First-principles data

We ran DFT-LDA on the cubic InAuSb(110) surface [F-43m, no. 216] (4.7 Å film) and found that its computed band gap Eg is 0.0 eV.
When the trigonal CaCsSbBr6(11-20) surface [P312, no. 149] (3.7 Å film) is calculated with HISS, the computed band gap Eg is 3.1 eV.